Co23B6 (Fm-3m), at 600 K by r2SCAN meta-GGA -> frequency below which heat is carried (50%) 72 cm-1, frequency below which heat is carried (90%) 176 cm-1
Pb7SnTe8 (Fm-3m) by r2SCAN meta-GGA -> Frohlich coupling (hole) 0.32, Frohlich coupling (electron) 0.45